Simulation summary

Q: What does MS0 give for a (100)-oriented film of Mo1 Ta3 W2 (thickness ≈ 8 Å, indices referred to the ordered cell)?
A: The E<sub>vac</sub> − E<sub>F</sub> is 3.87 eV.

Q: What does HSEsol+SOC give for a (100)-oriented film of Hf1 O1 Ti2 (thickness ≈ 9 Å, indices referred to the ordered cell, Mo substituted for the outermost Ti)?
A: The E<sub>vac</sub> − E<sub>F</sub> is 4.01 eV.

Task: estimate the PBEsol result for a (100) slab of cherepanovite (RhAs) (thickness t = 8.4 Å).
Answer: E<sub>vac</sub> − E<sub>F</sub> 4.87 eV

Q: What does PBEsol give for a sheet of Ge2Te3?
A: The E<sub>vac</sub> − E<sub>F</sub> is 4.96 eV.